YFeF6, cobalt substitutional on iron in a sheet, 16.7% Co doping by HSE06 hybrid DFT → CBM depth below vacuum 6.27 eV
MgPb3S4(10-10) surface [R-3m], film thickness 5.8 Å by DFT (PBEsol) → CBM depth below vacuum 4.62 eV
In2TiF6 [C2/m], (010) surface, 11.3 Å film by HSEsol → CBM depth below vacuum 4.27 eV
In2PbF4, 2D form by r2SCAN+rVV10 → CBM depth below vacuum 2.58 eV
YHSe2, 2D form by DFT-LDA → CBM depth below vacuum 4.45 eV
Fr2Na3I5(0 1 0) surface [C2/m], film thickness 9.9 Å by HSE03 → CBM depth below vacuum 1.95 eV
ordered Ba0.25Ca0.75Se(1 1 0) surface [P4/mmm], film thickness 6.1 Å by r2SCAN meta-GGA → CBM depth below vacuum 1.93 eV
CaZn2Bi2(10-11) surface [P-3m1], film thickness 10.4 Å by vdW-DF3-opt1 → CBM depth below vacuum 3.90 eV
CaSnO3, (110) thin film, ca. 12 Å thick, in the ordered crystal's own setting by PBEsol+D3(BJ) → CBM depth below vacuum 3.87 eV
Eu2PI(11-20) surface [R-3m], film thickness 4.3 Å by HISS (remark: doubtful: this k-mesh is coarse for a metal) → CBM depth below vacuum 1.86 eV
Ga2AlAs3(10-10) surface [P31m], film thickness 12.0 Å by DFT (PBEsol) → CBM depth below vacuum 4.05 eV
Sb6STe8, 2D form by HLE17 (remark: doubtful) → CBM depth below vacuum 5.54 eV